When PdPt₅Al₆ (space group C2/m) is calculated with GGA-PBEsol, the avg. NN distance at the Pt site (8 neighbors) is 2.648 Å.